Calculated properties

According to transition-state theory on optB88-vdW//r2SCAN+rVV10 (no better than guessing on published processes), the initial uptake of pentakis(dimethylamido)tantalum with no inhibitor on TiN(111) bearing a full monolayer of O on the next N sites, one third of them capped with H, vs. amorphous SiO2 at 4.1 OH/nm² (precursor at 10 Pa) (remark: r2SCAN+rVV10 missed its lab check on sticking probabilities; first steps on ideal surfaces, not a film's selectivity; one patch of a glass that a learned potential made; the slab has a lower form; this approach missed its lab check on selectivity; uptake on oxidised TiN is rough) has a base-10 logarithm of the oxidized-TiN-to-SiO2 uptake rate ratio at 150 °C of -12.5, a base-10 logarithm of the oxidized-TiN-to-SiO2 uptake rate ratio at 250 °C of -12.0 and a base-10 logarithm of the oxidized-TiN-to-SiO2 uptake rate ratio at 350 °C of -11.6.